With r²SCAN, we obtain for a Bi substitutional on Sn (site 2 of 2) in Zr2Sn3S10 (space group P-3m1) (1 in every 9 substituted) (remark: doubtful) a net spin moment of the cell of 0.125 μB and a largest spin moment on one atom of 0.014 μB.